Simulation summary

According to LAK on r²SCAN geometries, an In atom (neighbours O at 2.06, 2.13, 2.17, 2.23, 2.24 and 2.34 Å; nearest metal Ga at 2.84 Å; 5.05 Å from the defect) at an O vacancy holding one H (charge 0; as H on metal; the missing O was bonded to 1 In, 1 Ga and 1 Zn; nearest metals Zn at 1.8 Å, In at 2.4 Å, Ga at 2.8 Å, In at 3.2 Å and Zn at 3.4 Å) in low-density amorphous structure of InGaZnO<sub>4</sub> at 5.53 grams per cubic centimetre (remark: a learned potential made the glass; it may ionize in a larger cell; this form is never the stable one in HSE06) has a s-channel spin population in the atom's projector augmented-wave sphere of 0.003 electrons, a spin-up minus spin-down p occupancy of the atom's PAW sphere of 0.000 electrons and an on-site d spin population (PAW sphere) of 0.000 electrons.